DFT results

* Si(110), with one H on each top Si atom versus amorphous SiO2 with 4.1 OH per nm², initial uptake of B2H6 with no inhibitor, precursor gas at 10 Pa: transition-state theory on HSE06-D3(BJ)//r2SCAN+rVV10 (no better than guessing on published processes) (remark: r2SCAN+rVV10 missed its lab check on sticking probabilities; first steps on ideal surfaces, not a film's selectivity; one patch of a glass that a learned potential made; the slab has a lower form; this approach missed its lab check on selectivity; uptake on H-terminated Si(110) may be too low) log10 of the uptake rate on H-terminated Si(110) over that on SiO2 (400 °C) -5.8, log10 of the uptake rate on H-terminated Si(110) over that on SiO2 (500 °C) -5.0, log10 of the uptake rate on H-terminated Si(110) over that on SiO2 (600 °C) -4.3